Q: What does r2SCAN+rVV10 give for B-doped AlN in the planar-constrained layered hexagonal phase (8.33% cation substitution, dopants sequentially filling neighboring (0001) planes) (relaxed lattice, Al44B4N48 simulation cell)?
A: The mean Bader charge on Al atoms is 2.52 e, the mean Bader charge on B atoms is 2.22 e and the mean Bader charge on N atoms is -2.50 e.

Q: What does r2SCAN+rVV10 give for layered hexagonal (held flat) Al0.83Sc0.17N with O on 6.25% of the anion sites and compensating vacancies on 2.08% of the cation sites (stress-free, one quasi-random Al39Sc8N45O3 cell)?
A: The mean Bader charge on Al atoms is 2.52 e, the mean Bader charge on Sc atoms is 1.89 e, the mean Bader charge on N atoms is -2.41 e and the mean Bader charge on O atoms is -1.71 e.

Q: What does r2SCAN+rVV10 give for Ca-doped wurtzite Al0.67Sc0.33N with 6.25% cation substitution and compensating N vacancies on 2.08% of N sites (zero pressure, one Al29Sc16Ca3N47 SQS)?
A: The mean Bader charge on Al atoms is 2.48 e, the mean Bader charge on Sc atoms is 1.87 e, the mean Bader charge on Ca atoms is 1.43 e and the mean Bader charge on N atoms is -2.26 e.

Q: What does r2SCAN+rVV10 give for Al-substituted Pbca ZrO2 (antipolar orthorhombic), Al/(all cations) = 6.25%, compensating O vacancy site fraction = 1.56% (epitaxially strained to the (001) plane of the polar phase at +1% biaxial strain, in its own lowest-energy orientation, single Zr30Al2O63 SQS)?
A: The mean Bader charge on Al atoms is 2.59 e, the mean Bader charge on Zr atoms is 2.69 e and the mean Bader charge on O atoms is -1.36 e.

Task: estimate the r2SCAN+rVV10 result for wz-AlN with a cation-site La concentration of 4.17% (zero pressure, one Al46La2N48 SQS).
Answer: mean Bader charge on Al atoms 2.50 e, mean Bader charge on La atoms 1.80 e and mean Bader charge on N atoms -2.47 e

Task: estimate the r2SCAN+rVV10 result for rock salt AlN with Ca on 25% of the cation sites and Hf on 25% of the cation sites (stress-free, one quasi-random Al24Ca12Hf12N48 cell).
Answer: mean Bader charge on Al atoms 2.49 e, mean Bader charge on Hf atoms 2.39 e, mean Bader charge on Ca atoms 1.41 e and mean Bader charge on N atoms -2.19 e

Task: estimate the r2SCAN+rVV10 result for wurtzite AlN with Sc on 50% of the cation sites ((0001) film at -2% biaxial strain, one quasi-random Al24Sc24N48 cell).
Answer: mean Bader charge on Al atoms 2.49 e, mean Bader charge on Sc atoms 1.87 e and mean Bader charge on N atoms -2.18 e

Q: What does r2SCAN+rVV10 give for zinc blende Al0.67Sc0.33N with In on 8.33% of the cation sites (stress-free, one quasi-random Al28Sc16In4N48 cell)?
A: The mean Bader charge on Al atoms is 2.48 e, the mean Bader charge on Sc atoms is 1.87 e, the mean Bader charge on In atoms is 1.48 e and the mean Bader charge on N atoms is -2.19 e.

Q: What does r2SCAN+rVV10 give for beryllium- and oxygen-doped cubic rocksalt Al0.75Sc0.25N (4.17% of cation sites and 4.17% of anion sites, respectively) (zero pressure, one Al34Sc12Be2N46O2 SQS)?
A: The mean Bader charge on Al atoms is 2.53 e, the mean Bader charge on Sc atoms is 1.90 e, the mean Bader charge on Be atoms is 1.74 e, the mean Bader charge on O atoms is -1.61 e and the mean Bader charge on N atoms is -2.37 e.

Task: estimate the r2SCAN+rVV10 result for wurtzite AlN with Mg on 4.17% of the cation sites and Ti on 4.17% of the cation sites (stress-free, one quasi-random Al44Mg2Ti2N48 cell).
Answer: mean Bader charge on Al atoms 2.50 e, mean Bader charge on Mg atoms 1.69 e, mean Bader charge on Ti atoms 2.05 e and mean Bader charge on N atoms -2.45 e

Q: What does r2SCAN+rVV10 give for AlN:Sc (25 cat%), layered hexagonal structure with the layers fixed flat (εxx = εyy = +2% referred to the wurtzite phase's (0001) plane, one SQS realization, Al36Sc12N48)?
A: The mean Bader charge on Al atoms is 2.52 e, the mean Bader charge on Sc atoms is 1.86 e and the mean Bader charge on N atoms is -2.35 e.

Q: What does r2SCAN+rVV10 give for wz-Al0.67Sc0.33N with a cation-site Y concentration of 8.33% ((0001) film, +2% biaxial strain, one Al28Sc16Y4N48 SQS)?
A: The mean Bader charge on Al atoms is 2.49 e, the mean Bader charge on Sc atoms is 1.89 e, the mean Bader charge on Y atoms is 1.97 e and the mean Bader charge on N atoms is -2.24 e.

Task: estimate the r2SCAN+rVV10 result for Ca/Ta co-doped zinc-blende AlN (8.33% Ca and 4.17% Ta, as fractions of cation sites) (zero pressure, one Al42Ca4Ta2N48 SQS).
Answer: mean Bader charge on Al atoms 2.49 e, mean Bader charge on Ta atoms 2.49 e, mean Bader charge on Ca atoms 1.42 e and mean Bader charge on N atoms -2.40 e

Task: estimate the r2SCAN+rVV10 result for polar orthorhombic (Pca21) HfO2 with Al on 12.5% of the cation sites and compensating vacancies on 3.12% of the O sites (stress-free, one quasi-random Hf28Al4O62 cell) (remark: a more distorted form of the stress-free polar phase is lower).
Answer: mean Bader charge on Al atoms 2.59 e, mean Bader charge on Hf atoms 2.72 e and mean Bader charge on O atoms -1.40 e

Q: What does r2SCAN+rVV10 give for wz-AlN with a cation-site La concentration of 16.7% ((0001) film, +1% biaxial strain, one Al40La8N48 SQS)?
A: The mean Bader charge on Al atoms is 2.48 e, the mean Bader charge on La atoms is 1.82 e and the mean Bader charge on N atoms is -2.37 e.

Task: estimate the r2SCAN+rVV10 result for wurtzite AlN with Li on 8.33% of the cation sites and Ta on 8.33% of the cation sites (stress-free, one quasi-random Al40Li4Ta4N48 cell).
Answer: mean Bader charge on Al atoms 2.50 e, mean Bader charge on Li atoms 0.87 e, mean Bader charge on Ta atoms 2.53 e and mean Bader charge on N atoms -2.37 e

Task: estimate the r2SCAN+rVV10 result for zinc blende AlN with Gd on 4.17% of the cation sites (stress-free, one quasi-random Al46Gd2N48 cell).
Answer: mean Bader charge on Al atoms 2.49 e, mean Bader charge on Gd atoms 1.84 e and mean Bader charge on N atoms -2.46 e

Q: What does r2SCAN+rVV10 give for AlN:Ca,Hf (4.17 and 4.17 cat%, respectively), layered hexagonal structure with the layers fixed flat (zero pressure, one Al44Ca2Hf2N48 SQS)?
A: The mean Bader charge on Al atoms is 2.52 e, the mean Bader charge on Ca atoms is 1.38 e, the mean Bader charge on Hf atoms is 2.36 e and the mean Bader charge on N atoms is -2.47 e.

Q: What does r2SCAN+rVV10 give for wurtzite AlN co-doped with Zn (16.7% of cation sites) and Ti (16.7% of cation sites) ((0001) film, +1% biaxial strain, one Al32Zn8Ti8N48 SQS)?
A: The mean Bader charge on Al atoms is 2.50 e, the mean Bader charge on Zn atoms is 1.11 e, the mean Bader charge on Ti atoms is 2.04 e and the mean Bader charge on N atoms is -2.19 e.

Q: What does r2SCAN+rVV10 give for antipolar orthorhombic Hf0.5Zr0.5O2 (space group Pbca) in which aluminum and scandium substitute for 6.25% and 6.25% of the cations, respectively, and 3.12% of the oxygen sites are left empty to compensate (zero pressure, one Hf14Zr14Al2Sc2O62 SQS)?
A: The mean Bader charge on Al atoms is 2.60 e, the mean Bader charge on Hf atoms is 2.72 e, the mean Bader charge on Zr atoms is 2.68 e, the mean Bader charge on Sc atoms is 2.12 e and the mean Bader charge on O atoms is -1.37 e.

Q: What does r2SCAN+rVV10 give for rock salt AlN with Ca on 4.17% of the cation sites and Zr on 4.17% of the cation sites (stress-free, one quasi-random Al44Ca2Zr2N48 cell)?
A: The mean Bader charge on Al atoms is 2.54 e, the mean Bader charge on Zr atoms is 2.38 e, the mean Bader charge on Ca atoms is 1.37 e and the mean Bader charge on N atoms is -2.48 e.

Task: estimate the r2SCAN+rVV10 result for wz-AlN with a cation-site B concentration of 16.7% ((0001) film, +3% biaxial strain, one Al40B8N48 SQS).
Answer: mean Bader charge on Al atoms 2.50 e, mean Bader charge on B atoms 2.21 e and mean Bader charge on N atoms -2.45 e

Task: estimate the r2SCAN+rVV10 result for rock salt AlN with Zn on 4.17% of the cation sites and V on 2.08% of the cation sites (stress-free, one quasi-random Al45Zn2VN48 cell).
Answer: mean Bader charge on Al atoms 2.54 e, mean Bader charge on V atoms 2.08 e, mean Bader charge on Zn atoms 1.22 e and mean Bader charge on N atoms -2.48 e

Task: estimate the r2SCAN+rVV10 result for Mg/Ti co-doped zinc-blende AlN (25% Mg and 25% Ti, as fractions of cation sites) (zero pressure, one Al24Mg12Ti12N48 SQS).
Answer: mean Bader charge on Al atoms 2.48 e, mean Bader charge on Ti atoms 2.02 e, mean Bader charge on Mg atoms 1.69 e and mean Bader charge on N atoms -2.17 e